[HSE] cubic yttria (space group No. 206), Hf(Y)–N(O) pair, charge -1, spin 1/2, on the Y site with 6 O at a mean 2.28 Å, about C1 symmetry, nucleus: Y with 6 O at 2.25 to 2.38 Å, 3.8 Å from the atom with the most spin (remark: hardly checked against measurements for such a metal; the orbital term is left out, and may be large; the isotropic part lacks core polarization): ⁸⁹Y isotropic hyperfine coupling constant = -22.1 MHz, anisotropic ⁸⁹Y hyperfine parameter b (A∥ = a + 2b) = -2.61 MHz
[LAK on r2SCAN geometries] amorphous Ga-Zn oxide (Ga:Zn = 1:1), Ga atom (bonded to 4 O; 3.66 Å from the defect) at an O vacancy (charge +2; the missing O was bonded to 2 Ga and 1 Zn; nearest metals Zn at 2.1 Å, Ga at 2.1 Å, Ga at 2.5 Å, Ga at 3.1 Å and Ga at 3.7 Å) (remark: such values missed their lab check; a learned potential made the glass; includes a lasting rearrangement of the glass): C_Q(⁷¹Ga) = -13.4 MHz
[HSE] corundum (aluminum oxide), vanadium at the aluminum position, charge 0, spin 1, about C3 symmetry, nucleus: O with 3 Al at 1.85 to 1.99 Å and 1 V at 2.03 Å, 2.03 Å from the atom with the most spin, mean of 3 alike: ¹⁷O principal hyperfine coupling constant (smallest in magnitude) = 0.30 MHz, ¹⁷O principal hyperfine coupling constant (middle by magnitude) = -1.34 MHz, ¹⁷O HFC principal value Aii (greatest in magnitude) = 1.98 MHz, core spin-polarisation contribution to A_iso(¹⁷O) = -0.04 MHz
[optB88-vdW//rev-vdW-DF2] the reaction Rh(C2H4)2(Cp)* → Rh(cyclo[CCHCHCHCH])(C2H4)2* + H* on Rh(100) (remark: this method puts whole depositions too far uphill; an adsorbate's ring lies on the surface, and has nearly left its metal): reaction energy with each species adsorbed separately = -0.64 eV
[r²SCAN] cubic scandia (space group No. 206), Zr(Sc) defect, charge +1, on the Sc site with 6 O at 2.08 to 2.16 Å: average Bader charge of 6 O atoms 2.1 Å from the defect center = -1.38 e, average Bader charge of 6 Sc atoms 3.3 Å from the defect center = 2.07 e, average Bader charge of 2 O atoms 3.7 Å from the defect center = -1.38 e, Sc Bader charge (one atom, 3.8 Å from the defect center) = 2.08 e
[a mean-field microkinetic model on RPBE//rev-vdW-DF2 (worse than guessing on published processes)] CoSi2 ALD (thermal, substrate: Si-terminated CoSi2(111), pulse 1: Co(N,N'-dimethylacetamidinate)2, pulse 2: SiH2I2), doses: 10 Pa for 2 s then 100 Pa for 10 s, with 5 s purges, Me-amd: N,N'-dimethylacetamidinate (remark: this model missed its lab check; growth from the precursor alone may be false; the precursor already loosens a ligand as it lands; the model has no sink for the precursor's carbon, so any that stays limits growth; no growth of CoSi2, with solid C favoured; that may be false, as this functional puts deposition too far uphill): net Co gain per ALD cycle at a substrate temperature of 100 °C = 0.00 atoms/nm², net Si gain per ALD cycle at a substrate temperature of 100 °C = 0.00 atoms/nm², net Co gain per ALD cycle at a substrate temperature of 200 °C = 0.00 atoms/nm², net Si gain per ALD cycle at a substrate temperature of 200 °C = 0.00 atoms/nm², net Co gain per ALD cycle at a substrate temperature of 300 °C = 0.00 atoms/nm², net Si gain per ALD cycle at a substrate temperature of 300 °C = 0.00 atoms/nm²
[r²SCAN] amorphous ternary oxide containing gallium and zinc in a mole ratio of 1 to 5, O atom (bonded to 1 Ga and 3 Zn; 3.34 Å from the defect) at interstitial H (charge -1; as H on metal; nearest metals Zn at 1.7 Å, Zn at 1.8 Å, Zn at 2.9 Å, Zn at 3.0 Å and Ga at 3.1 Å) (remark: such values missed their lab check; a learned potential made the glass; usually not the lowest form at this charge): C_Q(¹⁷O) = -2.41 MHz, EFG tensor asymmetry = 0.59
[PBEsol on r2SCAN+rVV10 geometries] unsupported 6-cation-layer (010) slab cleaved from ferroelectric o-HfO2 (Pca21), polar axis c, with 1 H2O taken up on each face per 26 Å² cell (remark: the same calculation in r2SCAN+rVV10 missed its lab check; the bare film is only metastable): [E(slab + n H2O) − E(bare slab) − n E(H2O)]/n = -1.918 eV
[ωB97M-V/SMD//B3LYP-D4 with 12 explicit outer waters and a learned potential's vibrations] aqueous conversion of [La(C6H4O2)2(H2O)5]⁻ (tricapped trigonal prismatic, singlet, ligand bound by 4 phenolic O) to [La(C6H4O2)2(H2O)3]⁻ (capped octahedral, singlet, ligand bound by 4 phenolic O), balanced by liquid water; ligand, in any protonation state: catecholate (remark: not checked against measurements; unsure by about 10 kJ/mol): standard-state Gibbs free energy change (25 °C) = 10.0 kJ/mol
[HSE] GaAs (gallium(III) arsenide), O(As) defect, net spin 1 μB at charge 0 and 0 μB at charge -1 (remark: one charge is never the lowest (negative U); one vibration describes it poorly; from an extrapolated curve; such barriers missed their lab check, and real ones can be far lower): Eb (Marcus), electron capture, q = 0 = 0.02 eV, ΔEb for hole capture, q = -1 (classical, from potential energy curves along the configuration coordinate) = 0.00 eV, Marcus activation energy for hole capture by the defect in charge state -1 = 0.01 eV
[rev-vdW-DF2] W_2 supported on non-terminated Ge(100) with a p(2×2) buckled-dimer structure, lowest form found, including any reaction with the surface (remark: the same calculation in r2SCAN+rVV10 missed its lab check; may include a change of the surface itself; an atom lies within the surface; the lowest form lies wholly beneath the top layer; it reacts with the surface, and a lower structure may well be missing): per-atom dissociation energy of the supported cluster into isolated adatoms = -0.08 eV, energy per atom above the bulk-metal reference = 1.79 eV
[HISS] rutile titania (space group No. 136), V(Ti) defect, net spin 0 μB at charge -2 and 1 μB at charge -3, in a metastable form at charge -3 (remark: one charge is never the lowest (negative U); depends on the cell's size; the host also self-traps holes; such values missed their lab check): vertical PL energy, valence band hole captured by the defect at q = -3 = 2.22 eV
[LAK on r2SCAN geometries] amorphous ternary oxide containing indium and gallium in a mole ratio of 1 to 2, O atom (bonded to 1 In and 2 Ga at 1.82 to 2.30 Å), defect-free, quenched sample 3 (remark: such values missed their lab check; a learned potential made the glass): C_Q(¹⁷O) = 2.29 MHz
[r2SCAN+rVV10] wurtzite ZnO with 16.7% Na and 16.7% In on the cation sublattice, stress-free, one quasi-random Zn32Na8In8O48 cell (remark: not checked against measurements; the gap is narrow, which makes responses unsure): ε⊥(0) relative to c at fixed strain = 10.10, ε∥(0) for E ∥ c at fixed strain = 11.10
[PBE0-D3(BJ) on r2SCAN+rVV10 geometries] vitreous InGaZnO4, reaction Ga-O + H2O → Ga-OH + H-O of one molecule with one Ga-O bond, at one 1.91 Å bond picked for a low transition state, with the attacked Ga bonded to 5 O, and the leaving O to 2 Ga and 1 In at angles of 104° and 105° to the bond (remark: a learned potential made the glass): calculated Γ-point band gap of the cell before the molecule is introduced = 3.34 eV, calculated Γ-point electronic gap of the cell in the initial state (molecule in place, not yet reacted) = 3.43 eV, calculated Γ-point band gap of the product supercell = 3.42 eV
[HSE] interstitial C defect in the near-interface region of an Al2O3/4H-SiC(0001) stack, 4.4 Å into the 4H-SiC from interface 1, the Si face, (0001), of 4H-SiC against Al2O3, bonded to 1 C + 2 Si at charge +2, bonded to 1 C + 3 Si at charge -2 (remark: one site in one model): total spin magnetization in charge state +2 = 0.00 μB, nearest-neighbour distance of the C atom (C–C), q = +2 = 1.257 Å, intrinsic atomic orbital charge, C atom, q = +2 = -0.28 e
[r²SCAN] Zn-doped wurtzite BeO with Zn on 8.33% of cation sites, stress-free, one quasi-random Be44Zn4O48 cell, uniform polarization reversal through the layered hexagonal structure: ferroelectric polarization Ps along c, half of the total reversal 2P_s = 119.1 μC/cm2
[r²SCAN] H interstitial in amorphous In-Si-O (In:Si = 14:1), charge -1, with H bonded to In at 1.93 Å, In at 1.97 Å, In at 2.16 Å, and 2.30 Å from the nearest O (remark: a learned potential made the glass; this method's wavenumbers just missed their lab check): highest-frequency H vibrational mode (harmonic) = 1400 cm^-1, QTAIM charge of H = -0.49 e
[RPBE//rev-vdW-DF2] cyclo[C(CH2CH3)CH2CH2CHCH] adsorbed on Ir(100) (remark: the same calculation in rev-vdW-DF2 missed its lab check): formation energy relative to CH4(g) and H2(g) = 6.88 eV
[r²SCAN] amorphous ternary oxide containing indium and zinc in a mole ratio of 1 to 5, O atom (of a hydroxyl; neighbours Zn at 2.07 Å (which has 4 O), In at 2.15 Å (5 O), In at 2.35 Å (6 O); H at 0.995 Å; 0.99 Å from the defect) at an O vacancy holding two H (charge +2; as one H on metal and a hydroxyl; the missing O was bonded to 2 In and 2 Zn; nearest metals Zn at 1.8 Å, In at 2.4 Å, In at 2.4 Å, Zn at 2.8 Å and Zn at 3.6 Å) (remark: such values missed their lab check; a learned potential made the glass): C_Q(¹⁷O) = -4.49 MHz, EFG tensor asymmetry = 0.71
[r2SCAN + T-matrix and Boltzmann transport] alpha-gallium(III) oxide, Mg(i) defect, charge +2, no free-carrier scattering, 1e20 defects/cm³ (remark: this method missed its lab check on dopants that give free carriers; the defect's scattering is probably a little low): average phonon-defect scattering rate at 1.5 THz due to force-constant changes only = 3.5 ns⁻¹, average phonon-defect scattering rate at 2 THz due to force-constant changes only = 12 ns⁻¹, average phonon-defect scattering rate at 3 THz due to force-constant changes only = 110 ns⁻¹, average phonon-defect scattering rate at 4 THz due to force-constant changes only = 150 ns⁻¹, average phonon-defect scattering rate at 6 THz due to force-constant changes only = 110 ns⁻¹, average phonon-defect scattering rate at 8 THz due to force-constant changes only = 180 ns⁻¹
[PW6B95-D3(BJ)//ωB97X-D3(BJ)] pre-reactive complex for the protonolysis reaction Ta(CH3)3Cl2 + CH3SH → Ta(CH3S)(CH3)2Cl2 + CH4 in the gas phase, singlet (remark: not checked against measurements): enthalpy relative to the separated reactants at 298 K = -23.3 kJ/mol
[HISS] wurtzite GaN (space group P63mc), B on Ga's site next to a vacancy of N, net spin 1 μB at charge +2 and 0 μB at charge +1, in a metastable form at charge +1 (remark: one charge is never the lowest (negative U); from an extrapolated curve; such barriers missed their lab check, and real ones can be far lower): classical e⁻ capture barrier (CCD curve crossing, q_initial = +2) = 0.88 eV
[rev-vdW-DF2] reaction TiCp2* + H* → Ti(Cp)* + CpH* on Si-terminated TiSi(210) (axes b < c < a) (remark: this method puts whole depositions too far uphill; the surface itself rearranges): reaction energy with each species adsorbed separately = 0.48 eV